Simulation summary

formula & system & method & remark & rate of change of the formation energy with equibiaxial tensile strain in (001), charge +1, Fermi level at the top of the valence band [meV/%] & ∂E_form/∂ε for [100] uniaxial loading with free lateral relaxation, tensile strain positive, charge +1, Fermi energy at the VBM [meV/%] \\
\hline
monoclinic gallium(III) oxide & complex of a N dopant on an O site and a Cl dopant on an O site (NO–ClO), ground-state configuration in each charge state & r2SCAN & the supercell may bias an open shell's anisotropy; not checked against measurements & -174 & -26 \\